Calculated properties

mBEEF run on Ga2Al2P3Bi (P3m1, trigonal) finished: D(E) averaged from about 0.2 eV below to about 0.2 eV above E_F = 0.126 states/eV per atom
HISS run on EuAg5 (F-43m) finished: D(E) averaged from about 0.2 eV below to about 0.2 eV above E_F = 0.399 states/eV per atom, spin polarisation near the Fermi level = 30.90 %, maximum site-projected spin moment = 7.052 μB
MGGAC run on La2Ni2GeSi (P-6m2, hexagonal) finished: D(E) averaged from about 0.2 eV below to about 0.2 eV above E_F = 0.930 states/eV per atom
r²SCAN run on Cr2Ir (Cmcm) finished: D(E) averaged from about 0.2 eV below to about 0.2 eV above E_F = 1.030 states/eV per atom
HSE run on TiRuRhIn (F-43m, cubic) finished: D(E) averaged from about 0.2 eV below to about 0.2 eV above E_F = 0.062 states/eV per atom
WC run on Na2TiCrS4 (P2/m) (remark: doubtful) finished: D(E) averaged from about 0.2 eV below to about 0.2 eV above E_F = 0.420 states/eV per atom
r²SCAN run on MgHfAs2 (R-3m) finished: D(E) averaged from about 0.2 eV below to about 0.2 eV above E_F = 0.144 states/eV per atom
HSE run on MgScTiCSn (Pmmm, orthorhombic), under uniaxial strain of +2.25% in the [010] direction, other dimensions fixed finished: D(E) averaged from about 0.2 eV below to about 0.2 eV above E_F = 0.396 states/eV per atom, ΔE vs. the undeformed cell = 5.019 meV/atom, stress along the uniaxial loading direction (positive for tension) = 4.161 GPa
BLYP run on SrCu2In2 (I4/mmm, tetragonal), lattice parameters set to SrIr2In2 values finished: D(E) averaged from about 0.2 eV below to about 0.2 eV above E_F = 0.541 states/eV per atom
WC run on Rh3PtAl4 (Pmmm, orthorhombic), at a pressure of 1.5 GPa finished: D(E) averaged from about 0.2 eV below to about 0.2 eV above E_F = 0.273 states/eV per atom
LDA run on Lu6In2O (Fm-3m, cubic), lattice parameters set to Y6In2O values finished: D(E) averaged from about 0.2 eV below to about 0.2 eV above E_F = 0.864 states/eV per atom
rev-vdW-DF2 run on Hf2GeN (P63/mmc, hexagonal) finished: D(E) averaged from about 0.2 eV below to about 0.2 eV above E_F = 0.357 states/eV per atom